amorphous indium gallium oxide with an atomic In:Ga ratio of 2:1, random O atom, free of defects by LAK with a full core hole on r²SCAN geometries (remark: such values missed their lab check; a learned potential made the glass) -> O K-edge XAS onset energy averaged over the 7 sites coordinated by 3 In (at a cross section of 0.25 Mb, broadened by 1 eV, aligned to the experimental ZnO peak) 531.15 eV, average O K-edge XAS onset for the 18 atoms with 3 In and 1 Ga nearest neighbors (σ_abs = 0.25 Mb, 1 eV broadening, calibrated against the measured peak of ZnO) 531.95 eV, O K-edge XAS onset energy averaged over the 12 sites coordinated by 4 In (at a cross section of 0.25 Mb, broadened by 1 eV, aligned to the experimental ZnO peak) 531.61 eV, average O K-edge XAS onset for the 6 atoms with 1 In and 2 Ga nearest neighbors (σ_abs = 0.25 Mb, 1 eV broadening, calibrated against the measured peak of ZnO) 532.43 eV, site-averaged O K-edge XANES centroid (64 sites, range 528–548 eV, broadening 1 eV, aligned to the experimental ZnO peak) 538.41 eV, normalized first moment of the O K-edge XAS over 528–548 eV (1 eV broadening, energy axis aligned to the experimental ZnO peak, lowest of 64 sites) 537.81 eV
amorphous oxide with a metal composition of In:Ga:Zn = 1:4:1, O atom (neighbours Ga at 1.81 Å (which has 4 O), Ga at 1.88 Å (5 O), Zn at 2.07 Å (5 O)), defect-free quenched configuration #5, spectral broadening 1 eV, measured ZnO peak used as the energy calibration standard by LAK with a full core hole on r²SCAN geometries (remark: such values missed their lab check; a learned potential made the glass) -> oxygen K-edge photoabsorption onset (defined by σ reaching 0.25 Mb) 532.26 eV, centroid energy of the O K-edge absorption spectrum between 528 and 548 eV 538.89 eV, O K-edge XANES peak energy (peak 1 of 4) 534.0 eV, position of the 2nd of 4 oxygen K-edge absorption peaks 537.6 eV, energy of the 3rd of 4 peaks in the O K-edge XAS spectrum 541.2 eV, location of the 4th of 4 maxima in the O K-edge absorption cross-section 545.6 eV